First-principles data

transition-state theory on HSE06-D3(BJ)//r²SCAN+rVV10 with a ωB97M-V cluster correction run on (101)-oriented alpha-cristobalite SiO2 with a silanol number of 4.9 OH/nm2 (all single silanols), reaction O-Si(SiCl3)Cl2* + NH3 → O-SiCl2(NH2)* + SiHCl3 (co-reactant's ligand exchange; following O-H* + Si2Cl6 → O-Si(SiCl3)Cl2* + HCl; the grafted Si is bonded to one O of the surface; SiCl3 = trichlorosilyl), 1.63 nm² supercell (remark: r2SCAN+rVV10 missed its lab check on barriers) finished: log10 of the rate constant of crossing the barrier in s⁻¹ (from the adsorbed state, 300 °C) = 3.7, log10 of the rate constant of crossing the barrier in s⁻¹ (from the adsorbed state, 400 °C) = 5.0
transition-state theory on rev-vdW-DF2//r²SCAN+rVV10 run on otherwise hydrogen-terminated Si(110) surface, reaction SiHCl3(g) → SiCl3* + H* (dissociative adsorption) at two top atoms that face each other across a trough (bare Si and bare Si), 1.25 nm² surface cell (remark: r2SCAN+rVV10 missed its lab check on barriers) finished: log10 of the rate constant of crossing the barrier in s⁻¹ (from the adsorbed state, 800 °C) = 12.4